DFT results

[r2SCAN meta-GGA] AlOF (aluminium oxyfluoride) (space group Pnma): √⟨u_a²⟩ of F at 298 K = 0.086 Å, rms displacement of F along the b axis at 298 K = 0.093 Å, 298 K rms displacement ⟨u_c²⟩^(1/2) of fluorine atoms = 0.083 Å
[r2SCAN+rVV10] Nd2Te3 (neodymium sesquitelluride) (space group Pnma), T/K = 300: lattice thermal conductivity = 2.0 W/m-K, lattice thermal conductivity without isotope scattering = 2.0 W/m-K, lattice thermal conductivity at a grain size of 100 nm = 1.5 W/m-K, thermal diffusivity α (lattice only) = 1.6 mm²/s, volumetric heat capacity at constant volume = 1.25 MJ/(m³ K), anharmonic phonon linewidth as a percentage of phonon frequency (weighted by heat capacity) = 1.1
[HSE06 + SOC] Ga2SeS2 (space group Imm2), conduction electrons: peak τ-scaled power factor σS²/τ at 300 K under the constraint abs(S) ≥ 100 μV K⁻¹ = 2.0 ×10¹⁰ W/(m K² s), peak τ-scaled power factor σS²/τ at 600 K under the constraint abs(S) ≥ 100 μV K⁻¹ = 11 ×10¹⁰ W/(m K² s), peak τ-scaled power factor σS²/τ at 900 K under the constraint abs(S) ≥ 100 μV K⁻¹ = 37 ×10¹⁰ W/(m K² s)
[r2SCAN meta-GGA] Al4As2O9 (space group Pbam): ΔEf = -2.64 eV per atom
[r2SCAN meta-GGA] ScTaO4 (scandium tantalate) (space group P2_1/c), T/K = 300: wavenumber below which modes carry 50% of the heat in a polycrystal with 100 nm grains = 103 cm^-1, wavenumber below which modes carry 90% of the heat in a polycrystal with 100 nm grains = 266 cm^-1
[r2SCAN meta-GGA] CaMg2TeO6 (space group R3): 298 K rms displacement ⟨u_c²⟩^(1/2) of oxygen atoms = 0.081 Å, root mean square atomic displacement (O, ⊥ c, 298 K) = 0.077 Å
[r2SCAN+rVV10] CrSbS3 (chromium antimony trisulfide) (space group Pnma), T/K = 600: intragrain lattice thermal conductivity along a for a grain size of 100 nm = 0.88 W/m-K, lattice thermal conductivity along the b axis within a single 100 nm grain = 3.4 W/m-K, phonon thermal conductivity in the c direction inside one 100 nm grain = 0.70 W/m-K
[r2SCAN+U] CrNbO4 (space group I41md), at 300 K: intragrain lattice thermal conductivity along a for a grain size of 100 nm = 5.9 W/m-K, lattice thermal conductivity along the b axis within a single 100 nm grain = 5.9 W/m-K, phonon thermal conductivity in the c direction inside one 100 nm grain = 7.4 W/m-K
[r2SCAN+rVV10] LaAgTe2 (space group P21/c), at 300 K: wavenumber below which modes carry 50% of the heat in a polycrystal with 100 nm grains = 29 cm^-1, wavenumber below which modes carry 90% of the heat in a polycrystal with 100 nm grains = 96 cm^-1
[r2SCAN+U] MnTi2SbO8 (space group Cmmm), T/K = 300: intragrain lattice thermal conductivity along a for a grain size of 100 nm = 7.7 W/m-K, lattice thermal conductivity along the b axis within a single 100 nm grain = 6.2 W/m-K, phonon thermal conductivity in the c direction inside one 100 nm grain = 9.4 W/m-K
[HSE06 hybrid DFT] NaDyS2 (space group R-3m): ε∞ = 4.66, refraction index = 2.16, optical birefringence = 0.245, below-bandgap Fresnel reflectance = 0.135, high-frequency polarizability α∞ = 11.8 Å³ per formula unit
[r2SCAN meta-GGA] BaMnO2Se (space group Cmcm), at 600 K: wavenumber below which modes carry 50% of the heat in a polycrystal with 100 nm grains = 91 cm^-1, wavenumber below which modes carry 90% of the heat in a polycrystal with 100 nm grains = 337 cm^-1
[r2SCAN meta-GGA] Rb3VO(CO3)(O2)2 (space group Cm): cv at 298 K = 0.531 J/(g K)
[PBEsol + SOC] Ta3W (space group Immm): superconducting gap Δ = 0.20 meV, relative spread of SC gap values = 45 %, superconducting London penetration depth = 36 nm, superconducting coherence length = 390 nm, Sommerfeld constant γ including the electron-phonon factor (1 + λ) = 13 mJ/(K² mol of formula units), electronic density of states N(EF) for both spin directions = 0.93 per eV per atom
[r2SCAN meta-GGA] CaHg2 (space group P6/mmm): Drude plasma energy = 5.2 eV, root mean square electron velocity on the Fermi surface = 0.80 ×10⁶ m/s, electronic density of states N(EF) for both spin directions = 0.42 per eV per atom, λep = 0.48, λtr = 0.64, λtr-weighted median phonon energy = 4.7 meV
[r2SCAN + SOC] Na2TiF6 (sodium fluorotitanate) (space group P321), free holes (remark: The holes are so heavy that they may hop rather than move in bands, which the calculation assumes): S at carrier concentration 1e+18 cm⁻³ and T = 300 K = 846 μV/K, S at carrier concentration 1e+19 cm⁻³ and T = 300 K = 648 μV/K, S at carrier concentration 1e+20 cm⁻³ and T = 300 K = 449 μV/K, S at carrier concentration 1e+21 cm⁻³ and T = 300 K = 250 μV/K
[r2SCAN+rVV10] Cu2InAlTe4 (space group I-42m): upper limit of the phonon spectrum = 339 cm^-1, frequency of the uppermost LO branch as q → 0 = 339 cm^-1, DOS-weighted average phonon frequency ωav = 139 cm^-1, Debye temperature from the first moment of the phonon density of states = 266 K, largest phonon band gap = 106 cm^-1, zero-point energy = 25.8 meV/atom
[HSE06 + SOC] LaAlGe (lanthanum aluminum germanide) (space group I4_1md), free holes: S at carrier concentration 1e+18 cm⁻³ and T = 600 K = 4 μV/K, S at carrier concentration 1e+19 cm⁻³ and T = 600 K = 7 μV/K, S at carrier concentration 1e+20 cm⁻³ and T = 600 K = 33 μV/K, S at carrier concentration 1e+21 cm⁻³ and T = 600 K = 64 μV/K
[r2SCAN meta-GGA] Ca3GaAs3 (space group Pnma): ε∞ = 9.44, ε0 − ε∞ = 8.82, refraction index = 3.07, optical birefringence = 0.187, below-bandgap Fresnel reflectance = 0.259, high-frequency polarizability α∞ = 30.3 Å³ per formula unit
[r2SCAN meta-GGA] Sr2CuZnO2Se2 (space group P3m1), T/K = 300: lattice thermal conductivity = 3.8 W/m-K, lattice thermal conductivity without isotope scattering = 3.8 W/m-K, lattice thermal conductivity at a grain size of 100 nm = 2.8 W/m-K, thermal diffusivity α (lattice only) = 2.0 mm²/s, volumetric heat capacity at constant volume = 1.86 MJ/(m³ K), anharmonic phonon linewidth as a percentage of phonon frequency (weighted by heat capacity) = 1.8
[r2SCAN meta-GGA] CuNb13O33 (space group C2/m) (remark: has imaginary modes): most negative phonon frequency = -130 cm^-1, upper limit of the phonon spectrum = 1027 cm^-1, frequency of the uppermost LO branch as q → 0 = 1003 cm^-1
[r2SCAN meta-GGA] Be2SeS (space group I-42d): vibrational frequency with the highest IR intensity = 535 cm^-1, band strength A of the most intense IR absorption = 1369 km/mol, total infrared intensity = 2141 km/mol, highest polar longitudinal optical phonon frequency = 626 cm^-1
[r2SCAN + SOC] wurtzite-kesterite copper zinc silicon sulfide, free holes: S at carrier concentration 1e+18 cm⁻³ and T = 300 K = 596 μV/K, S at carrier concentration 1e+19 cm⁻³ and T = 300 K = 400 μV/K, S at carrier concentration 1e+20 cm⁻³ and T = 300 K = 222 μV/K, S at carrier concentration 1e+21 cm⁻³ and T = 300 K = 88 μV/K
[r2SCAN + SOC] Cd3BeTe4 (space group I-42m), conduction electrons: maximum power factor per unit relaxation time (PF/τ) at 300 K = 1.4 ×10¹⁰ W/(m K² s), maximum power factor per unit relaxation time (PF/τ) at 600 K = 8.0 ×10¹⁰ W/(m K² s), maximum power factor per unit relaxation time (PF/τ) at 900 K = 23 ×10¹⁰ W/(m K² s)
[r2SCAN+rVV10] BaTm2S4 (space group Pnma), T/K = 300: wavenumber below which modes carry 50% of the heat in a polycrystal with 100 nm grains = 59 cm^-1, wavenumber below which modes carry 90% of the heat in a polycrystal with 100 nm grains = 113 cm^-1
[r2SCAN + SOC] Na2Cd(SO4)2 (sodium cadmium sulfate) (space group C2/c), conduction electrons: S at carrier concentration 1e+18 cm⁻³ and T = 900 K = -566 μV/K, S at carrier concentration 1e+19 cm⁻³ and T = 900 K = -368 μV/K, S at carrier concentration 1e+20 cm⁻³ and T = 900 K = -182 μV/K
[r2SCAN+U] Sr2ErMoO6 (space group P21/c): rms vibrational amplitude of strontium along a single axis at T = 0 K = 0.042 Å, rms vibrational amplitude of erbium along a single axis at T = 0 K = 0.029 Å, rms vibrational amplitude of molybdenum along a single axis at T = 0 K = 0.030 Å, rms vibrational amplitude of oxygen along a single axis at T = 0 K = 0.060 Å
[r2SCAN meta-GGA] MgZrNi4 (space group F-43m): λep = 0.14, percentage of the electron-phonon coupling constant λ from the three lowest branches = 28 %, Tc = 0.00 K, anisotropic Tc = 0.00 K, Sommerfeld constant γ including the electron-phonon factor (1 + λ) = 6.8 mJ/(K² mol of formula units), electronic density of states N(EF) for both spin directions = 0.42 per eV per atom
[r2SCAN meta-GGA] β-tantalum metal (space group P-42_1m): 298 K rms displacement ⟨u_c²⟩^(1/2) of tantalum atoms = 0.069 Å, root mean square atomic displacement (Ta, ⊥ c, 298 K) = 0.064 Å
[HSE06 hybrid DFT] TiRuIrAl (space group F-43m): ε∞ = 24.2, refraction index = 4.92, optical birefringence = 0.000, below-bandgap Fresnel reflectance = 0.439, high-frequency polarizability α∞ = 11.8 Å³ per formula unit
[r2SCAN meta-GGA] ordered Ta0.5Nb0.5Pt (space group Cmmm): intrinsic resistivity at 300 K = 10.0 micro-ohm cm
[r2SCAN meta-GGA] Ac4O2S3F2 (space group P-3m1), T/K = 300: 50% quantile of the κL-weighted phonon frequency distribution = 53 cm^-1, 90% quantile of the κL-weighted phonon frequency distribution = 111 cm^-1